Formula & System & Method & Remark & Result \\
\hline
bare TiN(100) & reaction [C7H8N]* + Ru(tmm)(CO)3 → [C7H8N]Ru(tmm)(CO)2* + CO (Ru(tmm)(CO)3 = tricarbonyl(trimethylenemethane)ruthenium) at a full inhibitor layer of p-toluidine (bound by toluidine → C7H8N* + ½ H2; 5.6 per nm²), less one molecule per cell,, 1.78 nm² cell, gas at 10 Pa & transition-state theory on r2SCAN+rVV10 & not checked against measurements; from a constrained structure, not a true saddle; its electronic state is in doubt; the final products' energy is unknown; with estimated vibrations & log10 of the site-normalized net reaction rate in s⁻¹ at 150 °C, with competing channels neglected -106.6; log10 of the site-normalized net reaction rate in s⁻¹ at 250 °C, with competing channels neglected -86.7; log10 of the site-normalized net reaction rate in s⁻¹ at 350 °C, with competing channels neglected -73.1 \\
bare Ru(0001) slab & H2O adsorbed on a full inhibitor layer of 1-hexyne (bound by BuCCH → C6H9* + ½ H2; 6.3 per nm²), 1.57 nm² supercell & r2SCAN+rVV10 & - & change in the cell's dipole moment on adsorption (positive if its positive end points outward) -0.04 e Å; ΔΦ 0.05 eV; zero-point energy correction to the adsorption energy 0.03 eV; ΔS$_{ads}$ (harmonic, 250 °C, 1 bar) -88 J/(mol K) \\
bare W(110) slab & reaction HfCp2Me2 → Hf(C5H5)2Me* + Me* (HfCp2Me2 = bis(cyclopentadienyl)dimethylhafnium) at a full inhibitor layer of butanethiol (bound by BuSH → C4H9S* + ½ H2; 6.1 per nm²), less one molecule per cell,, 1.48 nm² surface unit cell, gas-phase pressure of 10 Pa & transition-state theory on rev-vdW-DF2//r2SCAN+rVV10 & not checked against measurements; from a constrained structure, not a true saddle; the final products' energy is unknown; the reference layer relaxed to a lower form; with estimated vibrations & log10 of the site-normalized net reaction rate in s⁻¹ at 150 °C, with competing channels neglected -51.3; log10 of the site-normalized net reaction rate in s⁻¹ at 250 °C, with competing channels neglected -42.2; log10 of the site-normalized net reaction rate in s⁻¹ at 350 °C, with competing channels neglected -36.1 \\
amorphous HfO$_{2}$ with 6.7 OH/nm² & reaction [C6H5O3P]H* + Hf(NMe2)4 → [C6H5O3P]Hf(NMe2)3* + HNMe2 (Hf(NMe2)4 = tetrakis(dimethylamido)hafnium) at a full inhibitor layer of phenylphosphonic acid (bound by PhPO3H2 + OH* → PC6H5O3* + H* + H2O; 3.3 per nm²), 1.19 nm² surface unit cell, gas-phase pressure of 10 Pa & transition-state theory on ωB97M-V//r2SCAN+rVV10 & not checked against measurements; from a constrained structure, not a true saddle; one patch of a glass that a learned potential made; the top may be a constrained point on the way into the layer; with estimated vibrations & activation energy for reaction out of the adsorbed state from the Arrhenius equation at 250 °C 1.09 eV; log10 k$_{fwd}$ (k$_{fwd}$ in s⁻¹, adsorbed reactant) at 250 °C -0.7; log k$_{b}$ (base 10, backward reaction, s⁻¹) at 250 °C 6.6; decadic logarithm of the reaction probability per incident molecule at 250 °C -9.5 \\